[rev-vdW-DF2] loss of one Cl atom from adsorbed AlClF to the Al/Rh-terminated RhAl(110) surface, leaving AlF* and Cl*: aluminum-chlorine distance in the activated complex (bond being broken) = 2.68 Å, absolute value of the transition-state imaginary frequency, frozen slab = 90 cm-1, q_Bader(ads) at the TS = 0.30 e, zero-point energy correction to the forward activation energy = -0.02 eV
[rev-vdW-DF2] the reaction Al(N(CH3)2)3Cl* → Al(N(CH3)2)3* + Cl* on Al-terminated Al3Ti(110): aluminum-chlorine distance in the activated complex (bond being broken) = 2.89 Å, absolute value of the transition-state imaginary frequency, frozen slab = 82 cm-1, q_Bader(ads) at the TS = -1.28 e, zero-point energy correction to the forward activation energy = -0.06 eV
[rev-vdW-DF2] the reaction AlH3Cl* → AlH3* + Cl* on Al-terminated γ-TiAl(110) (remark: the saddle has no imaginary mode on a rigid slab): aluminum-chlorine distance in the activated complex (bond being broken) = 2.64 Å, q_Bader(ads) at the TS = -1.66 e, zero-point energy correction to the forward activation energy = -0.03 eV
[rev-vdW-DF2] loss of one Cl atom from adsorbed Al(CH2CHCH2)Cl2 to the Al/Co-terminated CoAl(110) surface, leaving Al(CH2CHCH2)Cl* and Cl*: aluminum-chlorine distance in the activated complex (bond being broken) = 2.55 Å, absolute value of the transition-state imaginary frequency, frozen slab = 72 cm-1, q_Bader(ads) at the TS = -0.30 e, zero-point energy correction to the forward activation energy = -0.01 eV
[rev-vdW-DF2] elementary step AlCl3* + * → AlCl2* + Cl* on Al3Ta(110) with Al termination: aluminum-chlorine distance in the activated complex (bond being broken) = 5.23 Å, absolute value of the transition-state imaginary frequency, frozen slab = 23 cm-1, q_Bader(ads) at the TS = -1.22 e, zero-point energy correction to the forward activation energy = -0.02 eV
[rev-vdW-DF2] dissociation of Al(Me-amd)Cl2* to Al(Me-amd)Cl* and Cl* on Al/Sc-terminated Al3Sc(111), Me-amd: N,N'-dimethylacetamidinate (remark: an earlier saddle may be higher): aluminum-chlorine distance in the activated complex (bond being broken) = 3.21 Å, absolute value of the transition-state imaginary frequency, frozen slab = 27 cm-1, q_Bader(ads) at the TS = -0.81 e
[rev-vdW-DF2] reaction Al(dmap)Cl* → Al(dmap)* + Cl* on Al/Ni-terminated NiAl(110), dmap: 1-dimethylamino-2-propoxide: aluminum-chlorine distance in the activated complex (bond being broken) = 3.34 Å, absolute value of the transition-state imaginary frequency, frozen slab = 27 cm-1, q_Bader(ads) at the TS = -0.13 e, zero-point energy correction to the forward activation energy = -0.02 eV
[rev-vdW-DF2] the reaction Al(C2H5)2Cl* → Al(C2H5)2* + Cl* on Al-terminated RuAl(100) (remark: the saddle has no imaginary mode on a rigid slab): aluminum-chlorine distance in the activated complex (bond being broken) = 3.92 Å, q_Bader(ads) at the TS = -0.52 e, zero-point energy correction to the forward activation energy = -0.02 eV
[rev-vdW-DF2] decomposition of surface-bound AlCl3 to surface-bound AlCl2 and chlorine adatom on Rh(211) (remark: it probably has a faster way to split): aluminum-chlorine distance in the activated complex (bond being broken) = 2.52 Å, absolute value of the transition-state imaginary frequency, frozen slab = 64 cm-1, q_Bader(ads) at the TS = 0.27 e, zero-point energy correction to the forward activation energy = -0.01 eV
[rev-vdW-DF2] reaction Al(dmap)Cl2* → Al(dmap)Cl* + Cl* on Al-terminated θ-CuAl2(001), dmap: 1-dimethylamino-2-propoxide: aluminum-chlorine distance in the activated complex (bond being broken) = 4.19 Å, absolute value of the transition-state imaginary frequency, frozen slab = 45 cm-1, q_Bader(ads) at the TS = -1.39 e, zero-point energy correction to the forward activation energy = -0.01 eV